First-principles data

When dissociation of adsorbed SiHBr3 into SiBr3* and H* on Si-terminated Mo5Si3(110) is calculated with rev-vdW-DF2 (remark: the saddle is mainly another motion than the bond's breaking), the Si-H separation at the saddle point for the dissociating bond is 1.57 angstrom, the imaginary frequency of the transition state (magnitude, rigid slab) is 105 1/cm, the net QTAIM charge on the adsorbate in the transition state is -0.13 e and the zero-point energy contribution to the forward activation barrier is -0.02 eV.
We ran rev-vdW-DF2 on the reaction SiH2I2* → SiHI2* + H* on Si-terminated PtSi(011) (axes b < a < c) precovered with 3.8 CH3 per nm² (cell cross-section 1.58 nm^2) and found that its Si-H separation at the saddle point for the dissociating bond is 1.54 angstrom, its imaginary frequency of the transition state (magnitude, rigid slab) is 41 1/cm, its net QTAIM charge on the adsorbate in the transition state is -0.17 e and its zero-point energy contribution to the forward activation barrier is -0.05 eV.